Simulation summary

corundum (aluminum(III) oxide), Cr-on-Al substitution, charge -1, spin 2, about C1 symmetry, nucleus: O with 3 Al at 1.81 to 1.93 Å and 1 Cr at 2.17 Å, 2.17 Å from the atom with the most spin | r²SCAN on HSE06 geometries | ¹⁷O nuclear quadrupole coupling e²Qq/h 2.51 MHz | N↑ − N↓ in the atom's Voronoi cell 0.048 electrons